When Ni at the Σ13 (510) symmetric tilt grain boundary about [001] in fcc Cu (one impurity atom per 0.98 nm²) is calculated with r2SCAN meta-GGA (remark: not checked against measurements), the free-surface segregation energy from a substitutional site in bulk Cu (negative if bound) (solute at its most stable site on either fracture surface) is -0.01 eV.